Computed values

2H-molybdenum diselenide [P6_3/mmc] by r²SCAN+rVV10 shifted to the HSE06 gap => computed onset energy in excess of the band gap Eg 0.43 eV, photon energy hν at the 10 per micron onset of direct absorption 1.97 eV, direct optical absorption coefficient α at λ = 589 nm 14 per μm, theoretical maximum power conversion efficiency of a 0.5 μm thick solar cell from direct absorption 18.8 %
Ni3K4O6 [P1] by r²SCAN+U => mean net atomic charge of K from Bader analysis 0.84 e, mean net atomic charge of Ni from Bader analysis 1.11 e, mean net atomic charge of O from Bader analysis -1.11 e
TaScB4 [P6/mmm] by r²SCAN => ħω_p (intraband, unscreened) 4.55 eV, minimum unscreened plasma energy over polarizations 3.78 eV, energy of the lowest plasmon mode 22.17 eV, solar absorptance of an opaque sample 44 %, visible transmittance T_vis at a film thickness of 10 nm 21 %, spectral extent of optical hyperbolicity 0.00 eV
Y2PoS2 [P-3m1] by r²SCAN+rVV10 => computed Eg^dir 2.30 eV, computed fundamental gap including spin–orbit effects 1.07 eV